Calculated properties

Pb2Si11C in Imm2
functional: r2SCAN meta-GGA
mass density: 4.214 g/cm^3
mean nearest-neighbor separation: 2.330 Å
a-axis lattice constant: 3.812 Å
b-axis length: 3.871 Å
unit cell dimension c: 39.27 Å
mean bond length between the Pb site and its 4 nearest neighbours: 2.602 Å

cubic manganese monogermanide (MnGe) in P2$_1$3, #198, +3% strain along [001], no Poisson relaxation
functional: GGA-PBEsol
mean nearest-neighbor separation: 2.404 Å
minimum first-shell distance around Ge: 2.404 Å
distance from germanium to the furthest atom in its first coordination sphere: 2.954 Å

orthorhombic AgAuAl in Cmcm, #63
functional: EAM (force field)
remark: doubtful: it relaxed to a cell whose proportions differ from the given one's by over 8%
total energy with respect to the Fmm2-ordered phase: -8.851 meV/atom

rhombohedral zinc cyanamide (ZnCN$_2$) in R-3m, #166
functional: r²SCAN+rVV10
remark: doubtful
electron band mass: 0.67 mₑ

orthorhombic MnZn$_3$Te$_2$Se$_2$ in Cmm2, #35
functional: GGA-PBEsol
remark: not the ground state; without LO-TO splitting
highest Γ-point phonon frequency: 233 cm⁻¹

MoCo4Pt in F-43m
functional: EAM (force field)
incompressibility: 205 GPa

trigonal ordered Si$_{0.5}$Ge$_{0.5}$C in P3m1, #156, under 2 GPa
functional: HSE06 hybrid DFT
a-axis lattice constant: 3.136 Å
unit cell dimension c: 20.55 Å
mass density: 4.734 g/cm^3
mean nearest-neighbor separation: 1.906 Å
minimum first-shell distance around Si: 1.878 Å
distance from silicon to the furthest atom in its first coordination sphere: 1.912 Å

rhombohedral CuAgSn$_6$ in R-3, #148
functional: SevenNet-l3i5 (machine-learned potential)
volume: 25.3 Å3/atom